[PBEsol] CGe₃ (R3̄m), +2.4% equibiaxial strain in (0001), other strain components zero (remark: without LO-TO splitting): top optical phonon = 615 cm-1
[r2SCAN+D3(BJ)] magnesium molybdate (C2/c): energy of formation = -2.4 eV/atom; vs observed: MgMoO4 (C2/m): formation enthalpy = -329.9 kcal/mol (298 K)